Co5O4(AsO4) (No. 216) | r²SCAN+U | compression modulus 170 GPa